We ran N12 on a slab model of the (10-10) surface of Zr6Ga2Al (thickness: approx. 13 Å, indexing: ordered cell) and found that its work function is 3.39 eV.
We ran r²SCAN on the WSi(001) surface [P4/nmm] (11.2 Å thick) and found that its work function is 4.22 eV.
We ran EAM (force field) on the Cu2Al5(101) surface [I4/mmm] (8.3 Å thick) and found that its surface energy is 1.18 J/m2.
When a slab model of the (001) surface of IrNiO4 (thickness: approx. 10 Å, indexing: ordered cell) is calculated with GGA-PBEsol, the density of states within about 0.2 eV of the Fermi level is 0.683 states/eV per atom, the spin polarisation near the Fermi level is -7.39 % and the largest spin moment on one atom is 0.347 μB.
We ran WC on the (100) surface of PtAg2 [P2/m] (13.9 Å film) (remark: doubtful: it includes the strain energy of another functional's geometry) and found that its surface energy is 1.18 J/m2.
We ran r2SCAN+rVV10 on neutral antisite nickel on the aluminum sublattice (Ni(Al)) (4-fold site) in NiZn2Al6 [P31m] (27 atoms/cell) and found that its density of states within about 0.4 eV of the Fermi level is 0.347 states/eV per atom.
We ran vdW-DF2 on Lu5Ir2 [C2/c] and found that its density of states within about 0.4 eV of the Fermi level is 0.859 states/eV per atom.
We ran r²SCAN on Hf3Cr2N5 [I4/mmm] and found that its lattice constant a is 3.152 Å, its lattice constant c is 21.93 Å, its density is 10.82 g/cm³, its mean distance to the nearest neighbour is 2.139 Å and its shortest distance between two atoms is 2.092 Å.
We ran GGA-PBEsol on Sr2AuBi [P4/mmm] and found that its density of states within about 0.4 eV of the Fermi level is 0.336 states/eV per atom.
We ran r²SCAN on a neutral vacancy on the indium sublattice (V(In)) (site 2 of 2) in Zn3In2Ge3N8 [Cmm2] (32 atoms/cell) and found that its mean outward shift of the defect site's first shell of neighbours is 0.048 Å and its largest shift of a host atom is 0.130 Å.
We ran r²SCAN on the Zr4Zn2S(100) surface [C2/m] (13.3 Å thick) and found that its mean distance to the nearest neighbour is 2.513 Å, its distance between the film's outermost nuclei is 12.19 Å and its shortest distance between two atoms is 2.428 Å.
When Ba3OsRu2Rh3P6 [F222] is calculated with r2SCAN+SOC, the density of states within about 0.4 eV of the Fermi level is 0.359 states/eV per atom and the energy of mixing from BaRuRhP2 and BaOsRhP2 in the I-4m2 structure is -1.828 meV/atom.